Task: estimate the r²SCAN+rVV10 result for the reaction Y(Me2amd)* + 2 F* → Y vacancy + YF2(Me2amd)(g) (Me2amd = N,N'-dimethylacetamidinate) at a top Y atom (originally bonded to 8 F) on YF3(010) facet (in-plane supercell area: 1.66 nm2) (remark: not checked against measurements).
Answer: energy cost of releasing the etch product from the surface into the gas phase 5.89 eV

Q: What does HSE06-D3(BJ)//r²SCAN+rVV10 give for the reaction Cu(THF)2* + 2 Cl* → Cu vacancy + CuCl2(THF)2(g) at a top Cu atom (originally bonded to 4 Cl) on CuCl2(001) facet (in-plane supercell area: 1.67 nm2) (remark: not checked against measurements; a lower magnetic state may exist; a state may be metastable; its electronic state is in doubt)?
A: The energy cost of releasing the etch product from the surface into the gas phase is 2.45 eV.

Task: estimate the HSE06-D3(BJ)//r²SCAN+rVV10 result for the reaction Al(hfac)3* → Al vacancy + Al(hfac)3(g) at a top Al atom (originally bonded to 5 F) on α-AlF3(11-20) (in-plane supercell area: 1.39 nm2) (remark: not checked against measurements; a state may be metastable).
Answer: energy cost of releasing the etch product from the surface into the gas phase 2.36 eV

Task: estimate the rev-vdW-DF2//r²SCAN+rVV10 result for the reaction GaBr2* + F* → Ga vacancy + GaFBr2(g) at a top Ga atom (originally bonded to 3 F and 2 O) on surface-fluorinated β-Ga2O3(010), 11.6 F nm⁻² (in-plane supercell area: 1.37 nm2) (remark: not checked against measurements; a state may be metastable; the surface is metastable, as it has a lower form).
Answer: energy cost of releasing the etch product from the surface into the gas phase 3.56 eV

Q: What does ωB97M-V//r²SCAN+rVV10 give for the reaction Ni(OCH3)* + Cl* → Ni vacancy + NiCl(OCH3)(g) at a top Ni atom (originally bonded to 5 Cl) on NiCl2(10-14) (1.44 nm² cell) (remark: not checked against measurements)?
A: The energy cost of releasing the etch product from the surface into the gas phase is 3.90 eV.

Task: estimate the r²SCAN+rVV10 result for the reaction Pb* + 2 F* → Pb vacancy + PbF2(g) at a top Pb atom (originally bonded to 7 F) on PbF2(111) in the β phase (in-plane supercell area: 1.35 nm2) (remark: not checked against measurements; the vacancy's form may be peculiar to r2SCAN+rVV10).
Answer: energy cost of releasing the etch product from the surface into the gas phase 2.88 eV

Task: estimate the HSE06-D3(BJ)//r²SCAN+rVV10 result for the reaction HfH4* → Hf vacancy + HfH4(g) at a top Hf atom (originally bonded to 4 O and 3 Cl) on chlorinated monoclinic HfO2(-111), with 9.2 Cl per nm² (1.31 nm² cell) (remark: not checked against measurements; includes the strain of a crowded layer; may include a rearrangement of the surface).
Answer: energy cost of releasing the etch product from the surface into the gas phase 6.23 eV

Q: What does HSE06-D3(BJ)//r²SCAN+rVV10 give for the reaction Hf(PMe3)2* + 4 F* → Hf vacancy + HfF4(PMe3)2(g) at a top Hf atom (originally bonded to already come out onto the surface, 6.3 Å from its site, and has 6 F) on fluorinated monoclinic HfO2(-111) surface at a F coverage of 18.3 nm⁻² (surface: rebuilt, cell area: 1.31 nm²) (remark: not checked against measurements; a state may be metastable; the surface has many rebuilt forms, and lower ones may exist; the surface is metastable, as it has a lower form)?
A: The energy cost of releasing the etch product from the surface into the gas phase is 4.17 eV.

Q: What does ωB97M-V//r²SCAN+rVV10 give for the reaction In(PMe3)* + 3 F* → In vacancy + InF3(PMe3)(g) at a top In atom (originally bonded to 3 O and 3 F) on fluorinated bixbyite In2O3(111) with 3.4 F/nm² (in-plane supercell area: 1.78 nm2) (remark: not checked against measurements; a state may be metastable)?
A: The energy cost of releasing the etch product from the surface into the gas phase is 6.37 eV.

Q: What does r²SCAN+rVV10 give for the reaction LaBr* + 2 F* → La vacancy + LaF2Br(g) at a top La atom (originally bonded to 9 F) on LaF3(0001) facet (in-plane supercell area: 1.33 nm2) (remark: not checked against measurements)?
A: The energy cost of releasing the etch product from the surface into the gas phase is 6.45 eV.

Task: estimate the HSE06-D3(BJ)//r²SCAN+rVV10 result for the reaction Mg(acac)2* → Mg vacancy + Mg(acac)2(g) at a top Mg atom (originally bonded to 5 Cl) on MgCl2(10-14) facet (in-plane supercell area: 1.56 nm2) (remark: not checked against measurements).
Answer: energy cost of releasing the etch product from the surface into the gas phase 2.63 eV

Task: estimate the rev-vdW-DF2//r²SCAN+rVV10 result for the reaction Sn(hfac)2* + 2 F* → Sn vacancy + SnF2(hfac)2(g) at a top Sn atom (originally bonded to 5 O and 1 F) on fluorinated rutile SnO2(110) surface with F coverage of 9.3 nm⁻² (in-plane supercell area: 1.29 nm2) (remark: not checked against measurements; a state may be metastable; crowded by its periodic images; sensitive to the slab's thickness).
Answer: energy cost of releasing the etch product from the surface into the gas phase 2.24 eV

Task: estimate the HSE06-D3(BJ)//r²SCAN+rVV10 result for the reaction Zn(C2H5)2* → Zn vacancy + Zn(C2H5)2(g) at a top Zn atom (originally bonded to 5 F) on ZnF2(110) (1.65 nm² cell) (remark: not checked against measurements; a state may be metastable).
Answer: energy cost of releasing the etch product from the surface into the gas phase 0.61 eV

Task: estimate the RPBE//r²SCAN+rVV10 result for the reaction Zr(Me2amd)* + 3 F* → Zr vacancy + ZrF3(Me2amd)(g) (Me2amd = N,N'-dimethylacetamidinate) at a top Zr atom (originally bonded to 6 F) on β-ZrF4(-111) (1.80 nm² cell) (remark: not checked against measurements).
Answer: energy cost of releasing the etch product from the surface into the gas phase 0.46 eV

Task: estimate the ωB97M-V//r²SCAN+rVV10 result for the reaction Hf(C2H5)3* + F* → Hf vacancy + HfF(C2H5)3(g) at a top Hf atom (originally bonded to 6 F) on amorphous HfF4 (1.39 nm² cell) (remark: not checked against measurements; one site of one small amorphous model).
Answer: energy cost of releasing the etch product from the surface into the gas phase 2.91 eV

Task: estimate the HSE06-D3(BJ)//r²SCAN+rVV10 result for the reaction Cu(NH2)* → Cu vacancy + Cu(NH2)(g) at a top Cu atom (originally bonded to 3 Cl) on CuCl(110) (1.60 nm² cell) (remark: not checked against measurements; the whole slab distorted, so it may not be the real surface).
Answer: energy cost of releasing the etch product from the surface into the gas phase 3.83 eV

Task: estimate the RPBE//r²SCAN+rVV10 result for the reaction Al(NMe2)* + 2 F* → Al vacancy + AlF2(NMe2)(g) at a top Al atom (originally bonded to 3 O and 3 F) on fluorinated α-Al2O3(0001), with 15.3 F per nm² (1.37 nm² cell) (remark: not checked against measurements).
Answer: energy cost of releasing the etch product from the surface into the gas phase 0.59 eV

Task: estimate the r²SCAN+rVV10 result for the reaction Al(NH3)2* + 3 F* → Al vacancy + AlF3(NH3)2(g) at a top Al atom (originally bonded to 4 F and 2 O) on a-AlOF (surface: rebuilt, cell area: 1.39 nm²) (remark: not checked against measurements; a state may be metastable; one site of one small amorphous model).
Answer: energy cost of releasing the etch product from the surface into the gas phase 4.33 eV

Task: estimate the RPBE//r²SCAN+rVV10 result for the reaction Sr(CH3)* + F* → Sr vacancy + SrF(CH3)(g) at a top Sr atom (originally bonded to 7 F) on SrF2(111) (1.29 nm² cell) (remark: not checked against measurements).
Answer: energy cost of releasing the etch product from the surface into the gas phase 4.49 eV

Task: estimate the rev-vdW-DF2//r²SCAN+rVV10 result for the reaction GaCl3* → GaCl3(g) at the added Ga atom (originally bonded to 6 F) on GaF3(01-12) plus one GaF3 unit (in-plane supercell area: 2.01 nm2) (remark: not checked against measurements).
Answer: energy cost of releasing the etch product from the surface into the gas phase 1.70 eV

Task: estimate the HSE06-D3(BJ)//r²SCAN+rVV10 result for the reaction MgCl2* → Mg vacancy + MgCl2(g) at a top Mg atom (originally bonded to 5 F) on MgF2(110) facet (in-plane supercell area: 1.58 nm2) (remark: not checked against measurements; a state may be metastable).
Answer: energy cost of releasing the etch product from the surface into the gas phase 4.56 eV

Task: estimate the ωB97M-V//r²SCAN+rVV10 result for the reaction Ni(CH3)2* → Ni vacancy + Ni(CH3)2(g) at a top Ni atom (originally bonded to 5 F) on NiF2(110) facet (in-plane supercell area: 1.20 nm2) (remark: not checked against measurements; another spin state is close in energy; includes a rearrangement of the surface).
Answer: energy cost of releasing the etch product from the surface into the gas phase 2.80 eV

Q: What does r²SCAN+rVV10 give for the reaction Zn(CH3)* + Cl* → Zn vacancy + ZnCl(CH3)(g) at a top Zn atom (originally bonded to 4 Cl) on δ-ZnCl2(100) surface (in-plane supercell area: 1.82 nm2) (remark: not checked against measurements; a state may be metastable)?
A: The energy cost of releasing the etch product from the surface into the gas phase is 1.76 eV.

Q: What does r²SCAN+rVV10 give for the reaction HfCl* + 3 F* → Hf vacancy + HfF3Cl(g) at a top Hf atom (originally bonded to 6 F) on amorphous HfOF2 (1.39 nm² cell) (remark: not checked against measurements; one site of one small amorphous model)?
A: The energy cost of releasing the etch product from the surface into the gas phase is 2.87 eV.

Q: What does r²SCAN+rVV10 give for the reaction Sc(NMe2)* + 2 F* → Sc vacancy + ScF2(NMe2)(g) at a top Sc atom (originally bonded to 5 F) on five-coordinate site of ScF3(100) (in-plane supercell area: 1.62 nm2) (remark: not checked against measurements; a state may be metastable; the vacancy's form may be peculiar to r2SCAN+rVV10)?
A: The energy cost of releasing the etch product from the surface into the gas phase is 5.52 eV.

Task: estimate the ωB97M-V//r²SCAN+rVV10 result for the reaction Ca(Me2amd)2* + 2 H* (on O) → Ca vacancy holding 2 H + Ca(Me2amd)2(g) (Me2amd = N,N'-dimethylacetamidinate) at a top Ca atom (originally bonded to 5 O) on bare (100) facet of CaO (in-plane supercell area: 1.37 nm2) (remark: not checked against measurements; a state may be metastable).
Answer: energy cost of releasing the etch product from the surface into the gas phase 3.92 eV

Task: estimate the HSE06-D3(BJ)//r²SCAN+rVV10 result for the reaction Co(en)* + 2 Cl* → Co vacancy + CoCl2(en)(g) (en = ethylenediamine) at a top Co atom (originally bonded to 5 Cl) on CoCl2(10-14) facet (in-plane supercell area: 1.49 nm2) (remark: not checked against measurements).
Answer: energy cost of releasing the etch product from the surface into the gas phase 2.71 eV

Q: What does rev-vdW-DF2//r²SCAN+rVV10 give for the reaction Zn(NMe3)* + 2 F* → Zn vacancy + ZnF2(NMe3)(g) at a top Zn atom (originally bonded to 4 F and 1 O) on (10-10) surface of fluorinated wurtzite-type ZnO, 11.9 F atoms/nm² (in-plane supercell area: 1.34 nm2) (remark: not checked against measurements; a state may be metastable; the surface is metastable, as it has a lower form)?
A: The energy cost of releasing the etch product from the surface into the gas phase is 2.34 eV.

Task: estimate the RPBE//r²SCAN+rVV10 result for the reaction Hf(OCH3)4* → Hf vacancy + Hf(OCH3)4(g) at a top Hf atom (originally bonded to 6 F) on HfF4(100) facet (in-plane supercell area: 1.52 nm2) (remark: not checked against measurements; a state may be metastable).
Answer: energy cost of releasing the etch product from the surface into the gas phase 0.42 eV

Task: estimate the rev-vdW-DF2//r²SCAN+rVV10 result for the reaction Pd(TMEDA)* + 2 Cl* → Pd vacancy + PdCl2(TMEDA)(g) (TMEDA = tetramethylethylenediamine) at a top Pd atom (originally bonded to 4 Cl) on α-PdCl2(110) (1.55 nm² cell) (remark: not checked against measurements).
Answer: energy cost of releasing the etch product from the surface into the gas phase 2.86 eV

Task: estimate the r²SCAN+rVV10 result for the reaction Ti(acac)4* → Ti vacancy + Ti(acac)4(g) at a top Ti atom (originally bonded to 4 O and 2 F) on fluorinated anatase TiO2(101), with 10.3 F per nm² (in-plane supercell area: 1.16 nm2) (remark: not checked against measurements; crowded by its periodic images).
Answer: energy cost of releasing the etch product from the surface into the gas phase 3.42 eV

Task: estimate the HSE06-D3(BJ)//r²SCAN+rVV10 result for the reaction In(hfac)* + 2 F* → In vacancy + InF2(hfac)(g) at a top In atom (originally bonded to 6 F) on InF3(01-12) facet (in-plane supercell area: 1.17 nm2) (remark: not checked against measurements).
Answer: energy cost of releasing the etch product from the surface into the gas phase 4.40 eV